## WMoN2 [P63/mmc]
MACE-MPA-0 (machine-learned potential) results
formation energy: -0.34 eV per atom

## Cd2AsI [R-3m]
DFT-PBE results
formation energy: -0.23 eV per atom

## K2Au4CdS4 [Ibam]
vdW-DF-cx results
formation energy: -0.60 eV per atom

## D022 NbAl3
PET-OMAD-S (machine-learned potential) results
formation energy: -0.42 eV per atom

## NaHgAs [P4/nmm]
SevenNet-0 (machine-learned potential) results
remark: doubtful: it relaxed to a cell whose proportions differ from the given one's by over 8%
formation energy: -0.19 eV per atom

## Nb2WMoSe8 [Imm2]
DFT (LDA) results
remark: doubtful: it includes the strain energy of another functional's geometry
formation energy: -0.75 eV per atom

## Ag3Mg5 [Amm2]
DFT-PBE results
remark: doubtful: it includes the strain energy of another functional's geometry
formation energy: -0.13 eV per atom

## VCoSi [F-43m]
DFT-PBE results
formation energy: -0.56 eV per atom

## CsRbF2 [P4/mmm]
PET-MAD-S 1.6 (machine-learned potential) results
formation energy: -2.87 eV per atom

## Ge11Sn [Cm]
DFT-PBEsol results
remark: doubtful: it includes the strain energy of another functional's geometry
formation energy: 0.02 eV per atom

## Ca2BeF6 [Immm]
SevenNet-0 (machine-learned potential) results
formation energy: -3.33 eV per atom

## Mg2Pd [P6222]
MACE-MPA-0 (machine-learned potential) results
formation energy: -0.52 eV per atom

## WTi2VO8 [C2/m]
PW91 results
remark: doubtful: it includes the strain energy of another functional's geometry
formation energy: -2.65 eV per atom

## RbCdI3 [P63mc]
DFT (r2SCAN) results
formation energy: -1.24 eV per atom

## SrAg4CaO4 [C2]
r2SCAN+rVV10 results
remark: doubtful: it includes the strain energy of another functional's geometry
formation energy: -1.27 eV per atom

## YNi2B2C [I4/mmm]
rSCAN results
remark: doubtful: it includes the strain energy of another functional's geometry
formation energy: -0.59 eV per atom

## GeSc2Se2Te2 [P1]
AM05 results
remark: doubtful: it includes the strain energy of another functional's geometry
formation energy: -0.97 eV per atom

## CoIrNiSi6 [P3m1]
MACE-MPA-0 (machine-learned potential) results
formation energy: -0.45 eV per atom

## Bi2Se3 [R-3m]
DFT (LDA) results
remark: doubtful: it includes the strain energy of another functional's geometry
formation energy: -0.01 eV per atom
expt.: formation enthalpy = -33.9 kcal/mol (298 K, free-energy function of solid estimated, Knudsen effusion)

## NbC [P-6m2]
DFT-PBE results
remark: doubtful: it includes the strain energy of another functional's geometry
formation energy: -0.19 eV per atom
expt.: NbC (Fm-3m): formation enthalpy = -138.9 kJ/mol (298 K)

## Cr3SiP [P-421m]
DFT-PBEsol results
formation energy: 0.05 eV per atom

## Hf4Ti2SiGeO16 [P-4m2]
DFT (r2SCAN) results
remark: doubtful: it includes the strain energy of another functional's geometry
formation energy: -3.29 eV per atom

## HgZnSe2 [R3m]
r2SCAN+D3(BJ) results
formation energy: -0.49 eV per atom

## KAg3Li4S4 [P-43m]
MACE-MPA-0 (machine-learned potential) results
formation energy: -0.73 eV per atom